Calculated properties

[r2SCAN meta-GGA] AsCdK(211) surface (#61): surface energy per unit area = 0.3 J/m²
[derived from perturbation theory for the dielectric response (r²SCAN)] Bi2SiTe4 (R-3m): largest principal refractive index = 6.16, ⟨Z*⟩(Bi) = 6.70 e